Computed values

Q: What does HSE give for K3OsNb2O6(BO3)2 (Pmm2)?
A: The calculated Eg is 2.06 eV.

Q: What does r²SCAN give for ZrNbC2 (R-3m)?
A: The calculated Eg is 0.00 eV.